First-principles data

## monoclinic Ge₂HfPd₂Zr [Cm, monoclinic]
PET-OMAD-S (machine-learned potential) results
enthalpy of mixing ΔH_mix from the P63mc end members ZrPdGe and HfPdGe: -1.997 meV atom⁻¹